Calculations on the reaction RuO4 → RuO3* + O* at a full inhibitor layer of butyltrihydroxysilane (bound by Si(nBu)(OH)3 → SiC4H11O3* + ½ H2; 5.1 per nm²), less one molecule per cell, on clean Ru(0001) (1.57 nm² periodic slab model) with rev-vdW-DF2//r2SCAN+rVV10 (remark: not checked against measurements; the reference layer relaxed to a lower form) yield a reaction energy from the separated reactants to the adsorbed products of -3.35 eV.
Calculations on the reaction Si-H* + Hf(OiPr)4 → Si-OiPr* + HfH(OiPr)3 (Hf(OiPr)4 = tetraisopropoxohafnium) on Si(100)-(2×1), with one H on each dimer atom (2.36 nm² cell) with HSE06-D3(BJ)//r2SCAN+rVV10 (remark: not checked against measurements) yield a reaction energy from the separated reactants to the adsorbed products of -0.64 eV, an overall reaction energy, separated reactants to separated products of 0.63 eV and a ΔE_des (gaseous product) of 1.27 eV.
With optB88-vdW//r2SCAN+rVV10, we obtain for the reaction Ru(cymene)(C6H7)* + H2 → Ru(C6H7)(H2)* + cymene (with the co-reactant's H-H bond parted) on Cu2O(100) with 5.6 bridging OH per nm² (a model of copper's native oxide), carrying the product of Ru(cymene)(chd) → C16H21Ru* + H* (by C-H scission, and then H2O leaves to the gas, taking the surface's OH with it) (1.43 nm² periodic slab model) (remark: not checked against measurements; the precursor's own reaction is doubtful) an overall reaction energy, separated reactants to separated products of 1.75 eV.
With ωB97M-V//r2SCAN+rVV10, we obtain for the reaction [C6H6O3P]* + HfCl4 → Cl* + [C6H6O3P]HfCl3* at a full inhibitor layer of phenylphosphonic acid (bound by PhPO3H2 + OH* → PC6H5O3* + H* + H2O; 3.3 per nm²) on OH-terminated amorphous HfO₂ (6.7 OH nm⁻²) (1.19 nm² periodic slab model) (remark: not checked against measurements; in the adsorbed product the ligand only bridges to the surface; one patch of a glass that a learned potential made) a reaction energy from the separated reactants to the adsorbed products of -1.48 eV.
With HSE06-D3(BJ)//r2SCAN+rVV10, we obtain for the reaction Mo(PhEt)(PhEt·H)* + H2 → MoH(PhEt)(PhEt·H)* + H* (with that H on an atom that held the fragment) on methylated amorphous SiO2 (a model of SiOCH), with 2.8 Si-CH3 and 1.4 OH per nm², carrying the product of O-H* + Mo(PhEt)2 → O-Mo(PhEt)(PhEt·H)* (1.45 nm² periodic slab model) (remark: not checked against measurements; a product has no bond to the surface, and might desorb; one patch of a glass that a learned potential made; other bonds change too; the precursor's own reaction is doubtful; the slab may have a lower form) a reaction energy from the separated reactants to the adsorbed products of -0.37 eV.
Calculations on the reaction O-H* + Ru(EtCp)2 → O-Ru(EtCp)* + EtCpH (Ru(EtCp)2 = bis(ethylcyclopentadienyl)ruthenium) on hydroxylated hexagonal La2O3(0001), with 10.0 OH per nm² (1.20 nm² cell) with rev-vdW-DF2//r2SCAN+rVV10 (remark: not checked against measurements; the slab has a lower form; the surface has many forms, and lower ones may exist) yield a reaction energy from the separated reactants to the adsorbed products of 1.04 eV, an overall reaction energy, separated reactants to separated products of 1.68 eV and a ΔE_des (gaseous product) of 0.64 eV.
Calculations on the reaction [C2H3O2]* + HfCl4 → Cl* + [C2H3O2]HfCl3* at a full inhibitor layer of acetic acid (bound by AcOH → C2H3O2* + ½ H2; 5.2 per nm²) on bare cubic TaN(100), distorted (1.54 nm² cell) with rev-vdW-DF2//r2SCAN+rVV10 (remark: not checked against measurements; in the adsorbed product the ligand only bridges to the surface; the ideal slab's distortion is peculiar to this cell) yield a reaction energy from the separated reactants to the adsorbed products of -0.65 eV.
Calculations on the reaction MoCl5 → MoCl4* + Cl* at a full inhibitor layer of acetone (bound by acetone → C3H5O* + ½ H2; 3.4 per nm²) on clean TiN(100) surface (1.78 nm² periodic slab model) with rev-vdW-DF2//r2SCAN+rVV10 (remark: not checked against measurements) yield a reaction energy from the separated reactants to the adsorbed products of -2.95 eV.
With HSE06-D3(BJ)//r2SCAN+rVV10, we obtain for the reaction MoO(OH)(acac)2* + H2 → MoHO(OH)(acac)* + Hacac on AlN(0001), with NH2 on three in four of the top Al atoms and NH3 on the rest, carrying the product of N-H* + MoO2(acac)2 → N-MoO(OH)(acac)2* (1.00 nm² periodic slab model) (remark: not checked against measurements; the polar slab has an unscreened field; the precursor's own reaction is doubtful) a reaction energy from the separated reactants to the adsorbed products of -0.25 eV, an overall reaction energy, separated reactants to separated products of 0.66 eV and a ΔE_des (gaseous product) of 0.90 eV.
With optB88-vdW//r2SCAN+rVV10, we obtain for the reaction C2H3O2* + H2 → AcOH + H* at a full inhibitor layer of acetic acid (bound by AcOH + OH* → C2H3O2* + H2O; 3.4 per nm²) on OH-terminated a-WO₃ (4.1 OH/nm²) as a model for tungsten native oxide (1.46 nm² periodic slab model) (remark: r2SCAN+rVV10 missed its lab check on layers' densities and losses; one patch of a glass that a learned potential made; other bonds change too; the reference surface relaxed to a lower form) an overall reaction energy, separated reactants to separated products of 0.98 eV.
Calculations on the reaction HfCp2Me2 → C12H15Hf* + H* (by C-H scission; HfCp2Me2 = bis(cyclopentadienyl)dimethylhafnium) on clean Mo(110) (1.12 nm² periodic slab model) with optB88-vdW//r2SCAN+rVV10 (remark: not checked against measurements; other bonds change too) yield a reaction energy from the separated reactants to the adsorbed products of -3.19 eV.
Calculations on the reaction Ru(cymene)(chd·H)* + H2 → Ru(chd·H)(H2)* + cymene (with the co-reactant's H-H bond parted) on amorphous Si3N4 with 4.3 NH2 and 4.3 NH per nm², carrying the product of N-H* + Ru(cymene)(chd) → N-Ru(cymene)(chd·H)* (1.16 nm² periodic slab model) with ωB97M-V//r2SCAN+rVV10 (remark: not checked against measurements; its edge-sharing tetrahedra may be unusually reactive; one patch of a glass that a learned potential made; the reference surface relaxed to a lower form; the slab has a lower form; the surface rearranged as it relaxed) yield a reaction energy from the separated reactants to the adsorbed products of -0.51 eV, an overall reaction energy, separated reactants to separated products of 0.38 eV and a ΔE_des (gaseous product) of 0.89 eV.